When a sheet of GST-124 is calculated with vdW-DF, the ionisation energy is 5.13 eV.
We ran HSE06@PBE on a sheet of zirconium chloronitride (+2.4% biaxial strain in its plane) and found that its ionisation energy is 7.25 eV.
When a sheet of ordered Ge<sub>0.5</sub>Sn<sub>0.5</sub>S<sub>2</sub> is calculated with HSE06, the ionisation energy is 7.08 eV.
We ran r2SCAN on a sheet of cobaltous chloride (-0.75% uniaxial strain along a shortest lattice vector) and found that its ionisation energy is 6.92 eV.
When a sheet of HfZrSnSe<sub>6</sub> (+1.5% biaxial strain in its plane) is calculated with LDA, the ionisation energy is 6.06 eV.
When a sheet of MoSSe is calculated with rSCAN (remark: doubtful), the ionisation energy is 6.27 eV.
When a sheet of BiInSe<sub>2</sub>Te (-0.5% biaxial strain in its plane) is calculated with PBE0@PBE (remark: doubtful), the ionisation energy is 6.32 eV.
When a sheet of dibismuth triselenide is calculated with rev-vdW-DF2, the ionisation energy is 6.15 eV.
We ran HSE06@PBE on a sheet of Mg<sub>2</sub>H<sub>2</sub>O<sub>3</sub> (+1.5% biaxial strain in its plane) and found that its ionisation energy is 5.16 eV.
When a sheet of ordered Sb<sub>2</sub>S<sub>1.5</sub>Se<sub>0.5</sub>Te is calculated with LDA (remark: doubtful), the ionisation energy is 5.37 eV.
We ran PW91 on a sheet of platinum(IV) selenide and found that its ionisation energy is 5.69 eV.
When a sheet of tungsten(IV) telluride is calculated with HSE06@PBE, the ionisation energy is 4.82 eV.
We ran PBE on a sheet of ScSbSeTe<sub>2</sub> (remark: doubtful) and found that its ionisation energy is 5.79 eV.
We ran PBE on a sheet of dibismuth tritelluride (+0.5% biaxial strain in its plane) and found that its ionisation energy is 5.46 eV.
When a sheet of ZrPtSe<sub>2</sub>Te<sub>2</sub> is calculated with SCAN (remark: doubtful), the ionisation energy is 4.96 eV.
We ran PBEsol on a sheet of CuGaBr<sub>4</sub> (+4% biaxial strain in its plane) and found that its ionisation energy is 5.25 eV.
When a sheet of HgSnBr<sub>6</sub> is calculated with r2SCAN, the ionisation energy is 7.43 eV.
We ran HSE06@PBE on a sheet of germanium(II) sulfide and found that its ionisation energy is 4.81 eV.
When a sheet of diindium trisulfide is calculated with r²SCAN+rVV10, the ionisation energy is 7.25 eV.
When a sheet of BiSc3Se3Te3 is calculated with rSCAN (remark: doubtful), the ionisation energy is 6.32 eV.
We ran PBE on a sheet of ZrSeTe and found that its ionisation energy is 5.83 eV.
We ran HSE06 on a sheet of ordered W<sub>0.5</sub>Mo<sub>0.5</sub>S<sub>2</sub> (+1.5% uniaxial strain in its plane, at right angles to a shortest lattice vector) and found that its ionisation energy is 6.26 eV.
We ran HSE06 on a sheet of SnCdSSe (-1.6% biaxial strain in its plane) (remark: doubtful) and found that its ionisation energy is 4.05 eV.
When a sheet of BiAsSeTe<sub>2</sub> is calculated with PBE (remark: doubtful), the ionisation energy is 5.19 eV.